Computed values

rev-vdW-DF2 with HSE06 band edges run on ZrO₂ (No. 29), Mo replacing Zr, μi = μi(pure element) for every species (remark: not checked against measurements) finished: defect formation energy at mid-gap = 5.59 eV, favored charge state for the Fermi level at the gap center = 1 e
hybrid DFT (HSE06) run on 4H-SiC, Fe replacing Si, Wyckoff site 2b, CN = 4 (C), d_avg = 1.89 Å, elemental reservoirs (remark: a hybrid suits this metal reservoir poorly; not checked against measurements) finished: defect formation energy at mid-gap = 3.24 eV, favored charge state for the Fermi level at the gap center = -1 e, E_f(q = +1, EF = E_VBM) = 3.40 eV, E_f(q = 0, EF = E_VBM) = 3.87 eV, E_f(q = -1, EF = E_VBM) = 4.81 eV, E_f(q = -2, EF = E_VBM) = 7.68 eV